Calculated properties

Compound & Space group & Method & Magnetization M [μ_B/atom] \\
\hline
NiMnLaP$_2$ & I$\bar{4}$m2, #119 & r²SCAN & 0.79 \\